Compound  Symmetry  Case  Method  Remark  Result
La5Si2O12  C2/m  -  DFT-r2SCAN  -  density of states N(E) averaged over approximately EF ± 0.4 eV 0.554 states/eV per atom
Zr3Ti2Zn  -  (110) film, about 9 Å thick, with V for the outermost Ti  HSE12s  -  calculated energy band gap 0.00 eV
rhombohedral Ba4TaRu3O12  R-3m, rhombohedral  V_O× defect (next to 2 Ru), 40-site supercell  DFT-r2SCAN  -  density of states N(E) averaged over approximately EF ± 0.4 eV 0.276 states/eV per atom; spin polarization near EF -67.56 %; total spin magnetic moment of the cell 6 Bohr magnetons; maximum spin magnetic moment on a single atom 1.117 Bohr magnetons
Rh2CuAl  P4/mmm  Hg substituting for Al, 1 in 8  vdW-DF2  doubtful: it includes the strain energy of another functional's geometry  substitution energy 2.57 eV
CdTaNbO6  Cm  -  MS-PBEl  doubtful  hole conductivity effective mass (directional harmonic mean) 1.283 m0
monoclinic Ta3Nb2Te4  Cm, monoclinic  -  HSE12s  -  calculated energy band gap 0.00 eV
rhombohedral MgSc2MnO6  R-3, rhombohedral  -  DFT-PBEsol  -  second-order elastic constant C33 212.5 GPa; second-order elastic constant C44 74.22 GPa; maximum spin magnetic moment on a single atom 2.505 Bohr magnetons; Poisson's ratio νH in the Hill approximation 0.253; polycrystalline longitudinal elastic wave velocity vl 7.772 km/s; shear sound speed (polycrystalline) 4.471 km/s
trigonal CrMoCN  P3m1, trigonal  -  DFT-PBEsol  -  minimum optical phonon frequency ω_min at the Γ point (imaginary modes negative) 234.3 cm-1
monoclinic K2CdGeSe2S2  C2, monoclinic  -  DFT-HSE06  doubtful  hole conductivity effective mass (directional harmonic mean) 0.865 m0
stannite Cu2CdSiTe4  I-42m  Mo substituting for Cu, 1 in 8  PBEsol+DMFT  -  maximum long-time d-shell magnetic moment in the paramagnetic phase 1.942 Bohr magnetons; instantaneous d-shell moment (maximum over sites) 2.454 Bohr magnetons
tetragonal LiVO2  I41/amd, tetragonal  Li_i× defect, 32-site supercell  r²SCAN+D3(BJ)  -  density of states N(E) averaged over approximately EF ± 0.4 eV 0.377 states/eV per atom; total spin magnetic moment of the cell 0.001 Bohr magnetons; maximum spin magnetic moment on a single atom 1.652 Bohr magnetons
tetragonal NaCd2InS4  I-42m, tetragonal  -  mBEEF  -  absorption edge at α = 10 μm⁻¹ 3.423 eV; 589 nm reflectivity 16.14 %; refractive index at a wavelength of 589 nm 2.343; optical extinction coefficient at a wavelength of 589 nm 0.001; refractive index at a wavelength of 193 nm 2.261; optical extinction coefficient at a wavelength of 193 nm 1.401
monoclinic GaAlPSb  Cm, monoclinic  -  mBEEF  -  effective mass of electrons 0.24 m0
Ti2Nb2Mo5  Immm  -  PET-MAD-S 1.6 (machine-learned potential)  -  average volume per atom 16.4 Å3/atom
HfZrN  P2/m  -  DFT-PBEsol  -  average volume per atom 15.6 Å3/atom
(001)-oriented orthorhombic AgSn2Bi surface  Cmcm, orthorhombic  8.5-Å-thick slab  DFT-HSE06  doubtful  vacuum work function 4.32 eV
EuCrO3  Pnma  (100) surface, 8.1 Å film  DFT-r2SCAN  not the ground state  magnetization M 1.80 μB per atom
orthorhombic ZnInNO  Pca21, orthorhombic  -  DFT-HSE06  -  average volume per atom 13.7 Å3/atom
orthorhombic BaLaNO  Pca21, orthorhombic  V_La× defect, 32-site supercell  r²SCAN+D4  -  total spin magnetic moment of the cell 3 Bohr magnetons; maximum spin magnetic moment on a single atom 0.756 Bohr magnetons
MgLuScB6  P-6m2  -  PET-MAD-S 1.6 (machine-learned potential)  -  bulk elastic modulus 146 GPa
monoclinic MgCd2Te3  Cc, monoclinic  -  DFT-HSE06  -  calculated energy band gap 2.08 eV
(110)-oriented orthorhombic Ag2In3Bi surface  Fmm2, orthorhombic  7.4-Å-thick slab  DFT-r2SCAN  -  avg. NN distance rNN 2.893 angstrom; distance between the top and bottom atomic planes of the slab 6.101 angstrom; shortest interatomic distance 2.808 angstrom
tetragonal MgY2Sn9  P4/mmm, tetragonal  Ti_Y defect, 1 out of 4  AM05  doubtful: it includes the strain energy of another functional's geometry  substitution energy 2.10 eV
Ti6CuTe2  P-62m  (10-10) surface, 18.3 Å film  r²SCAN+SOC  doubtful: it includes the strain energy of another functional's geometry  surface energy γ 1.42 J/m²
FeBi2SnO6  P21/c  (010) surface, 6.0 Å film  DFT-PBEsol  -  surface energy γ 0.66 J/m²
TaPt2  -  (001) surface slab, film thickness ca. 8 Å, Miller–Bravais indices {11-20} in the hexagonal parent, V substitution at the outermost Ta positions  DFT-PBEsol  -  vacuum work function 4.49 eV
tetragonal BaCaPb  P4/nmm, tetragonal  -  TASK  -  effective mass of electrons 0.29 m0
monoclinic SnGe5Se3Te3  Cm, monoclinic  Se_Ge× defect (site 5 of 5), 36-atom supercell, referenced to the pure elements  rSCAN  doubtful: it includes the strain energy of another functional's geometry  formation enthalpy 0.94 eV
Ca10PbSb5  C2/m  close pair  DFT-r2SCAN  -  shortest Pb–Pb distance 4.167 angstrom
rhombohedral SrLa2ZrO6  R3, rhombohedral  vanadium substituting for Zr, 1 out of 4  PBEsol+U  -  calculated maximum gap around the Fermi energy 1.540 eV; calculated HOMO-LUMO energy gap ΔEHL 1.540 eV
orthorhombic Mn4Pt2CuAg  C222, orthorhombic  -  r²SCAN+rVV10  not the ground state  average volume per atom 14.7 Å3/atom
(11-20)-oriented rhombohedral RuCoNi2 surface  R-3m, rhombohedral  3.8-Å-thick slab  DFT-r2SCAN  -  density of states N(E) averaged over approximately EF ± 0.2 eV 1.114 states/eV per atom; spin polarization near EF -40.47 %; maximum spin magnetic moment on a single atom 2.077 Bohr magnetons